Calculated properties

compound & symmetry & system & method & remark & result \\
\hline
rhombohedral LaAlO$_{3}$ & - & N dopant on an O site next to a N dopant on an O site (NO–NO), in the q = 0 charge state & r2SCAN meta-GGA & such values missed their lab check & initial-state O 1s binding-energy shift from the perfect crystal (one atom 2.6 Å from the defect's centre, the lower in value of 2 sorts there) -0.25 eV; initial-state O 1s binding-energy shift from the perfect crystal (one atom 2.6 Å from the defect's centre, the higher in value of 2 sorts there) -0.14 eV; initial-state O 1s binding-energy shift from the perfect crystal (one atom 2.8 Å from the defect's centre) -0.13 eV; initial-state O 1s binding-energy shift from the perfect crystal (one atom 3.2 Å from the defect's centre, the lower in value of 2 sorts there) -0.06 eV; initial-state O 1s binding-energy shift from the perfect crystal (one atom 3.2 Å from the defect's centre, the higher in value of 2 sorts there) 0.12 eV; initial-state O 1s binding-energy shift from the perfect crystal (mean over 2 atoms 3.4 Å from the defect's centre) 0.02 eV \\
MgO & Fm$\bar{3}$m, cubic & Sc dopant on a Mg site next to a Li dopant on a Mg site (ScMg–LiMg), in the q = 0 charge state & r2SCAN meta-GGA & such values missed their lab check & initial-state O 1s binding-energy shift from the perfect crystal (mean over 2 atoms 1.5 Å from the defect's centre) 0.21 eV; initial-state O 1s binding-energy shift from the perfect crystal (mean over 2 atoms 2.6 Å from the defect's centre, the lower in value of 2 sorts there) -0.38 eV; initial-state O 1s binding-energy shift from the perfect crystal (mean over 2 atoms 2.6 Å from the defect's centre, the higher in value of 2 sorts there) 0.53 eV; initial-state O 1s binding-energy shift from the perfect crystal (mean over 2 atoms 3.3 Å from the defect's centre) -0.42 eV; initial-state O 1s binding-energy shift from the perfect crystal (mean over 2 atoms 3.4 Å from the defect's centre) 0.45 eV \\
monoclinic HfO2 & P21/c & Lu on Hf's site next to a vacancy of O, charge +1, on the O site with 3 Hf at 2.04 to 2.14 Å & r2SCAN meta-GGA & such values missed their lab check & initial-state O 1s binding-energy shift from the perfect crystal (one atom 2.1 Å from the defect's centre) 0.26 eV; initial-state O 1s binding-energy shift from the perfect crystal (one atom 2.2 Å from the defect's centre) -0.12 eV; initial-state O 1s binding-energy shift from the perfect crystal (mean over 2 atoms 2.4 Å from the defect's centre) 0.01 eV; initial-state O 1s binding-energy shift from the perfect crystal (one atom 2.8 Å from the defect's centre) 0.51 eV; initial-state O 1s binding-energy shift from the perfect crystal (mean over 2 atoms 3.1 Å from the defect's centre, the 3rd highest in value of 3 sorts there) 0.06 eV; initial-state O 1s binding-energy shift from the perfect crystal (one atom 3.1 Å from the defect's centre, the 2nd highest in value of 3 sorts there) 0.25 eV \\
α-quartz SiO$_{2}$ & P3$_{2}$21, trigonal & Zr dopant on a Si site next to a S dopant on an O site (ZrSi–SO), in the q = +2 charge state & r2SCAN meta-GGA & such values missed their lab check & initial-state O 1s binding-energy shift from the perfect crystal (one atom 1.5 Å from the defect's centre) 4.03 eV; initial-state O 1s binding-energy shift from the perfect crystal (one atom 2.2 Å from the defect's centre, the lower in value of 2 sorts there) 1.64 eV; initial-state O 1s binding-energy shift from the perfect crystal (one atom 2.2 Å from the defect's centre, the higher in value of 2 sorts there) 1.80 eV; initial-state Si 2p binding-energy shift from the perfect crystal (one atom 2.9 Å from the defect's centre) 1.40 eV; initial-state Si 2p binding-energy shift from the perfect crystal (one atom 3.1 Å from the defect's centre) 2.51 eV; initial-state Si 2p binding-energy shift from the perfect crystal (one atom 3.4 Å from the defect's centre) 1.36 eV \\
β-Ga$_{2}$O$_{3}$ & - & Pt dopant on a Ga site (PtGa), +1 charge state, on the gallium site with 6 oxygen neighbors between 1.94 and 2.07 Å & r2SCAN meta-GGA & such values missed their lab check & initial-state O 1s binding-energy shift from the perfect crystal (one atom 2.0 Å from the defect's centre, the 3rd highest in value of 3 sorts there) 0.90 eV; initial-state O 1s binding-energy shift from the perfect crystal (mean over 2 atoms 2.0 Å from the defect's centre, the 2nd highest in value of 3 sorts there) 1.12 eV; initial-state O 1s binding-energy shift from the perfect crystal (mean over 3 atoms 2.0 Å from the defect's centre, the highest in value of 3 sorts there) 1.18 eV; initial-state O 1s binding-energy shift from the perfect crystal (one atom 3.4 Å from the defect's centre) 0.43 eV \\
HfSiO$_{4}$ & I4$_{1}$/amd, tetragonal & Si on the Hf site next to an Al dopant on a Si site (SiHf–AlSi), in the q = -1 charge state & r2SCAN meta-GGA & such values missed their lab check & initial-state O 1s binding-energy shift from the perfect crystal (one atom 3.6 Å from the defect's centre) 0.33 eV; initial-state O 1s binding-energy shift from the perfect crystal (one atom 3.8 Å from the defect's centre) -0.98 eV \\
cubic Y$_{2}$O$_{3}$ & Ia$\bar{3}$, cubic & interstitial H atom next to a Ca dopant on an Y site (H$_{i}$–Ca$_{Y}$), net charge 0, on the yttrium lattice site with 6 Y–O bonds of 2.28 Å & r2SCAN meta-GGA & such values missed their lab check & initial-state O 1s binding-energy shift from the perfect crystal (one atom 3.5 Å from the defect's centre, the lower in value of 2 sorts there) -0.29 eV; initial-state O 1s binding-energy shift from the perfect crystal (one atom 3.5 Å from the defect's centre, the higher in value of 2 sorts there) 0.03 eV \\
tetragonal SnO & - & Y dopant on a Sn site next to an In dopant on a Sn site (YSn–InSn), in the q = 0 charge state & r2SCAN meta-GGA & such values missed their lab check & initial-state O 1s binding-energy shift from the perfect crystal (mean over 2 atoms 2.8 Å from the defect's centre) -0.08 eV; initial-state O 1s binding-energy shift from the perfect crystal (mean over 2 atoms 3.0 Å from the defect's centre) -0.23 eV; initial-state O 1s binding-energy shift from the perfect crystal (mean over 2 atoms 3.8 Å from the defect's centre) -0.11 eV; initial-state O 1s binding-energy shift from the perfect crystal (mean over 2 atoms 3.9 Å from the defect's centre) -0.13 eV \\
ordered Hf$_{0.5}$Zr$_{0.5}$O$_{2}$ & Pc, monoclinic & O vacancy next to a La dopant on a Hf site (VO–LaHf), ferroelectric orthorhombic phase with alternating (001) planes of Hf and Zr, q = -1, at the O site neighboring 2 Hf at 2.04–2.13 Å and 1 Zr at 2.17 Å & r2SCAN meta-GGA & such values missed their lab check & initial-state O 1s binding-energy shift from the perfect crystal (one atom 2.4 Å from the defect's centre) -0.33 eV; initial-state O 1s binding-energy shift from the perfect crystal (one atom 2.6 Å from the defect's centre, the lower in value of 2 sorts there) -0.23 eV; initial-state O 1s binding-energy shift from the perfect crystal (one atom 2.6 Å from the defect's centre, the higher in value of 2 sorts there) 0.12 eV; initial-state O 1s binding-energy shift from the perfect crystal (one atom 2.7 Å from the defect's centre) -0.33 eV; initial-state O 1s binding-energy shift from the perfect crystal (one atom 2.8 Å from the defect's centre) -0.31 eV; initial-state O 1s binding-energy shift from the perfect crystal (one atom 3.0 Å from the defect's centre, the lower in value of 2 sorts there) -0.14 eV \\
hexagonal La$_{2}$O$_{3}$ & - & Si dopant on a La site next to a Hf dopant on a La site (SiLa–HfLa), in the q = +2 charge state & r2SCAN meta-GGA & such values missed their lab check & initial-state O 1s binding-energy shift from the perfect crystal (one atom 4.4 Å from the defect's centre) -0.25 eV \\
monoclinic ZrO$_{2}$ & P2$_{1}$/c, monoclinic & Se dopant on an O site (SeO), +2 charge state, on the oxygen site with 3 zirconium neighbors between 2.05 and 2.16 Å & r2SCAN meta-GGA & such values missed their lab check & initial-state O 1s binding-energy shift from the perfect crystal (one atom 2.9 Å from the defect's centre) 0.42 eV; initial-state O 1s binding-energy shift from the perfect crystal (mean over 2 atoms 3.3 Å from the defect's centre) 0.41 eV; initial-state O 1s binding-energy shift from the perfect crystal (one atom 3.5 Å from the defect's centre) 0.14 eV; initial-state O 1s binding-energy shift from the perfect crystal (one atom 3.6 Å from the defect's centre) 0.46 eV; initial-state O 1s binding-energy shift from the perfect crystal (one atom 4.3 Å from the defect's centre) 0.67 eV; initial-state O 1s binding-energy shift from the perfect crystal (one atom 4.6 Å from the defect's centre) 0.64 eV \\
tetragonal GeO$_{2}$ & - & Sb dopant on a Ge site next to a F dopant on an O site (SbGe–FO), in the q = 0 charge state & r2SCAN meta-GGA & such values missed their lab check & initial-state O 1s binding-energy shift from the perfect crystal (one atom 2.2 Å from the defect's centre) -0.33 eV; initial-state Ge 2p binding-energy shift from the perfect crystal (one atom 2.3 Å from the defect's centre) 0.20 eV; initial-state O 1s binding-energy shift from the perfect crystal (mean over 2 atoms 2.4 Å from the defect's centre) -0.25 eV; initial-state Ge 2p binding-energy shift from the perfect crystal (one atom 2.6 Å from the defect's centre) 0.40 eV; initial-state O 1s binding-energy shift from the perfect crystal (one atom 2.7 Å from the defect's centre, the lower in value of 2 sorts there) -0.48 eV; initial-state O 1s binding-energy shift from the perfect crystal (mean over 2 atoms 2.7 Å from the defect's centre, the higher in value of 2 sorts there) 0.32 eV \\
cubic Sc2O3 & Ia-3 & vacancy of O next to a vacancy of Sc, charge -3, on the Sc site with 6 O at 2.12 Å & r2SCAN meta-GGA & such values missed their lab check & initial-state O 1s binding-energy shift from the perfect crystal (one atom 3.5 Å from the defect's centre) -0.55 eV \\